[optB88-vdW//rev-vdW-DF2] the reaction Al(C2H5)3* → Al(C2H5)2* + C2H5* on Al/Ni-terminated NiAl(110) precovered with 3.0 (Cp) per nm², 1.64 nm² cell (remark: the same calculation in rev-vdW-DF2 missed its lab check on clean surfaces' barriers): activation barrier from the adsorbed reactant = 1.39 eV, energy of the transition state relative to the gas-phase reactant = 0.28 eV
[r2SCAN] oxygen vacancy (V_O) close to the interface between amorphous HfO2 and amorphous SiO2, 0.8 Å into the amorphous SiO2 from interface 1, total charge +2, reaction: H in the O vacancy + H on a nearby anion → the vacancy + H2 (remark: one path at one site in one model; an end point may not be fully relaxed; may include a change elsewhere in the stack; the path dips below its start; the reactants have a lower arrangement; the products have a lower arrangement; not checked against measurements): reaction energy (final less initial state) = -0.81 eV